Computed values

| crystal | system | method | remark | result |
|---|---|---|---|---|
| adsorbate-free Ru(0001) surface | ordered monolayer of the carboxylic acid C9H18O2 (R-COOH → RCOO* + ½ H2, R = octyl), 3.97 molecules per nm², 1 per cell | BEEF-vdW on rev-vdW-DF2 geometries | not checked against measurements | ΔE_rxn per molecule (vs uncoated surface + gas, negative if favourable) -1.46 eV; bare-substrate work function 5.23 eV |
| bare TiN(100) | ordered monolayer of the carboxylic acid C13H26O2 (R-COOH → RCOO* + ½ H2, R = dodecyl), 4.48 molecules per nm², 2 per cell | r2SCAN+rVV10 on rev-vdW-DF2 geometries | not checked against measurements | ΔE_rxn per molecule (vs uncoated surface + gas, negative if favourable) -3.50 eV; bare-substrate work function 2.78 eV |
| bare Cu(100) | ordered monolayer of the thiol C6H6S (R-SH → RS* + ½ H2, R = phenyl), 3.94 molecules per nm², 2 per cell | r2SCAN+rVV10 on rev-vdW-DF2 geometries | not checked against measurements; without the metal adatoms that real thiolates bind | ΔE_rxn per molecule (vs uncoated surface + gas, negative if favourable) -2.07 eV |
| pristine anatase TiO2(101) | ordered monolayer of the sulfonic acid C4H10O3S (R-SO3H → RSO3* + H*, R = butyl, H* on a surface anion), 2.58 molecules per nm², 1 per cell | r2SCAN+rVV10 on rev-vdW-DF2 geometries | not checked against measurements | ΔE_rxn per molecule (vs uncoated surface + gas, negative if favourable) -2.33 eV |
| clean monoclinic ZrO2(-111) | ordered monolayer of the phosphonic acid C18H39O3P (R-PO(OH)2 → RPO3H* + H*, R = octadecyl, H* on a surface anion), 2.25 molecules per nm², 1 per cell | rev-vdW-DF2 | not checked against measurements; protons moved, so the layer isn't quite the equation's product | ΔE_rxn per molecule (vs uncoated surface + gas, negative if favourable) -4.70 eV; reaction energy per unit area relative to the uncoated surface and gas-phase molecules (negative = favorable) -10.6 eV/nm² |
| adsorbate-free Mo(110) surface | ordered monolayer of the carboxylic acid C9H18O2 (R-COOH → RCOO* + ½ H2, R = octyl), 3.58 molecules per nm², 1 per cell | r2SCAN+rVV10 on rev-vdW-DF2 geometries | not checked against measurements; a carboxylate has bent over, and binds through its carbon too | ΔE_rxn per molecule (vs uncoated surface + gas, negative if favourable) -3.15 eV |
| adsorbate-free Ta(110) surface | ordered monolayer of the thiol C10H5F17S (R-SH → RS* + ½ H2, R = 1H,1H,2H,2H-perfluorodecyl), 2.61 molecules per nm², 1 per cell | rev-vdW-DF2 | not checked against measurements | ΔE_rxn per molecule (vs uncoated surface + gas, negative if favourable) -3.45 eV; reaction energy per unit area relative to the uncoated surface and gas-phase molecules (negative = favorable) -9.0 eV/nm²; bare-substrate work function 5.06 eV |
| clean monoclinic HfO2(-111) | ordered monolayer of the phosphonic acid C11H26NO3P (R-PO(OH)2 → RPO3H* + H*, R = 11-aminoundecyl, H* on a surface anion), 2.29 molecules per nm², 1 per cell | r2SCAN+rVV10 on rev-vdW-DF2 geometries | not checked against measurements; protons moved, so the layer isn't quite the equation's product | ΔE_rxn per molecule (vs uncoated surface + gas, negative if favourable) -4.84 eV |
| pristine α-Al2O3(0001) | ordered monolayer of the carboxylic acid C12H24O3 (R-COOH → RCOO* + H*, R = 11-hydroxyundecyl, H* on a surface anion), 5.11 molecules per nm², 1 per cell | rev-vdW-DF2 | not checked against measurements | ΔE_rxn per molecule (vs uncoated surface + gas, negative if favourable) -3.03 eV; reaction energy per unit area relative to the uncoated surface and gas-phase molecules (negative = favorable) -15.5 eV/nm² |
| H-terminated Si(111) (one H per surface Si atom) | ordered monolayer of the alkene C6H12 (Si-H* + R-CH=CH2 → Si-CH2CH2R*, R = butyl), 5.21 molecules per nm², 2 per cell | BEEF-vdW on rev-vdW-DF2 geometries | not checked against measurements | ΔE_rxn per molecule (vs uncoated surface + gas, negative if favourable) -0.91 eV |
| (0001) plane of low quartz (α-SiO2) with a silanol number of 9.7 OH/nm² (all geminal) | ordered monolayer of the aminosilane C15H35NOSi (O-H* + R-SiMe2(NMe2) → O-SiMe2R* + HNMe2, R = 11-hydroxyundecyl), 2.44 molecules per nm², 2 per cell | rev-vdW-DF2 | not checked against measurements | ΔE_rxn per molecule (vs uncoated surface + gas, negative if favourable) -1.25 eV; reaction energy per unit area relative to the uncoated surface and gas-phase molecules (negative = favorable) -3.1 eV/nm² |
| adsorbate-free Au(111) surface | ordered monolayer of the carboxylic acid C9H18O2 (R-COOH → RCOO* + ½ H2, R = octyl), 4.58 molecules per nm², 1 per cell | optB88-vdW on rev-vdW-DF2 geometries | not checked against measurements; without the herringbone reconstruction | ΔE_rxn per molecule (vs uncoated surface + gas, negative if favourable) -0.69 eV |
| adsorbate-free Co(0001) surface | ordered monolayer of the amine C6H7N (R-NH2 → RNH2*, R = phenyl), 4.76 molecules per nm², 2 per cell | rev-vdW-DF2 | not checked against measurements | ΔE_rxn per molecule (vs uncoated surface + gas, negative if favourable) -0.77 eV; reaction energy per unit area relative to the uncoated surface and gas-phase molecules (negative = favorable) -3.7 eV/nm²; bare-substrate work function 5.23 eV |
| adsorbate-free W(110) surface | ordered monolayer of the amine C8H19N (R-NH2 → RNH2*, R = octyl), 4.04 molecules per nm², 2 per cell | r2SCAN+rVV10 on rev-vdW-DF2 geometries | not checked against measurements | ΔE_rxn per molecule (vs uncoated surface + gas, negative if favourable) -1.83 eV; bare-substrate work function 5.02 eV |
| pristine (111) face of Cu2O | ordered monolayer of the thiol C10H5F17S (R-SH → RS* + H*, R = 1H,1H,2H,2H-perfluorodecyl, H* on a surface anion), 2.15 molecules per nm², 2 per cell | rev-vdW-DF2 | not checked against measurements; a non-stoichiometric surface may be more stable; includes a rearrangement of the surface | ΔE_rxn per molecule (vs uncoated surface + gas, negative if favourable) -2.65 eV; reaction energy per unit area relative to the uncoated surface and gas-phase molecules (negative = favorable) -5.7 eV/nm² |
| clean monoclinic WO3(001) | ordered monolayer of the carboxylic acid C13H26O2 (R-COOH → RCOO* + H*, R = dodecyl, H* on a surface anion), 3.69 molecules per nm², 2 per cell | BEEF-vdW on rev-vdW-DF2 geometries | not checked against measurements; protons moved, so the layer isn't quite the equation's product | ΔE_rxn per molecule (vs uncoated surface + gas, negative if favourable) -1.65 eV |